Calculated properties

With a dielectric-dependent hybrid + spin-orbit coupling, we obtain for the interface of β-Al₁.₂₅Ga₀.₇₅O₃ with β-Al₀.₂₅In₀.₅Ga₁.₂₅O₃, strained to β-Ga₂O₃ (010) (remark: this method failed a lab check: barrier for holes) a hole barrier from the first layer into the second of -0.212 eV. Calculations on Ba₂TiSi₂O₈(110) [P4bm] with an YCuS₂(100) [Pnma] overlayer with r2SCAN+rVV10 with HSE06 band edges yield a valence offset (film less substrate) of 3.16 eV and a conduction offset (film less substrate) of -0.05 eV. Calculations on amorphous Ho0.9Ti0.1O1.55 on Ge with dielectric-dependent PBE0 (remark: a learned potential made the glass; this method failed its lab check; 4f levels left out) yield a calculated insulator gap of 5.757 eV. With HSE06 + spin-orbit coupling, we obtain for the interface of In₀.₈₇₅Al₀.₁₂₅As₀.₃₁₂₅P₀.₆₈₇₅ with Zn₀.₄₃₇₅Cd₀.₃₁₂₅Mg₀.₂₅Se, strained to InP (110) (remark: this method failed a lab check: barrier for electrons) an electron barrier from the first layer into the second of 0.110 eV. Calculations on NiGa in contact with 6H-SiC(0001̄) with r2SCAN with HSE06 band edges (remark: this method failed its lab check) yield an electron barrier of 1.63 eV and a hole barrier of 1.28 eV. Calculations on the interface of PbTiO₃ with BaTiO₃, strained to PbTiO₃ (001) with a dielectric-dependent hybrid + spin-orbit coupling yield a hole barrier from the first layer into the second of 0.841 eV, a calculated first layer's gap of 2.467 eV and a calculated second layer's gap of 3.198 eV. With HSE06 + spin-orbit coupling, we obtain for Ge/Si on Si0.65625Ge0.34375(110) an electron barrier from the first layer into the second of -0.360 eV, a hole barrier from the first layer into the second of 0.905 eV, a calculated first layer's gap of 0.477 eV and a calculated second layer's gap of 1.023 eV. Experiment gives the interface of Si with Ge a conduction band offset of 0.23 eV (in size, 298 K, n-Ge on p-Si heterojunction, capacitance-voltage) and a valence band offset of 0.2 eV (Ge's edge is the higher, (111) face, thin Ge overlayer on (111) Si, varies with sample preparation, probably not pseudomorphic, photoemission spectroscopy). Calculations on Fm-3m Pd(100) on Fm-3m PrN(100) with r2SCAN+rVV10 with HSE06 band edges (remark: this method failed a lab check: a barrier's change between two metals on one substrate; 4f levels left out) yield an electron barrier of -0.04 eV and a hole barrier of 0.46 eV.